Computed values

crystal & symmetry & theory & compression modulus [GPa] \\
\hline
Pb8Sn7WTe16 & Cm & r2SCAN+rVV10 & 37 \\
Y3Mg2CrS8 & R-3m & r2SCAN meta-GGA & 68 \\
Al10 O16 Zn1 & R3m & r2SCAN meta-GGA & 212 \\
Cu1 In1 S4 Sn1 & I-4 & r2SCAN+rVV10 & 41 \\
Cr3 O28 P8 W1 Zn4 & P1 & r2SCAN+U & 103 \\
Cd1 N3 Ti4 & P6_3/mmc & r2SCAN meta-GGA & 191 \\
As1 C1 Hf2 & P6_3/mmc & r2SCAN meta-GGA & 181 \\
YCoO3 (yttrium cobaltite) & Pnma & r2SCAN meta-GGA & 220 \\
Y4Ga2O9 & P21/c & r2SCAN meta-GGA & 135 \\
Ce1 O5 Te1 & C2/c & r2SCAN meta-GGA & 166 \\
Ge6 Mn5 Na3 O20 & P-1 & r2SCAN+U & 95 \\
Ag24 Os1 P7 Te32 & P1 & r2SCAN+rVV10 & 36 \\